First-principles data

## aqueous [Ag(C2H3O2)2]⁻, linear, singlet, ligand bound by 2 carboxyl O; ligand, in any protonation state: acetate
ωB97M-V/SMD//B3LYP-D4 with no outer waters results
intrinsic atomic orbital charge on Ag: 0.66 e
mean intrinsic atomic orbital charge per acetate ligand: -0.83 e

## aqueous species Ag(SO4)2³⁻, linear, singlet, ligand bound by 2 sulfuryl O; ligand, in any protonation state: sulfate
ωB97M-V/SMD//B3LYP-D4 with no outer waters results
intrinsic atomic orbital charge on Ag: 0.69 e
mean intrinsic atomic orbital charge per SO4 ligand: -1.85 e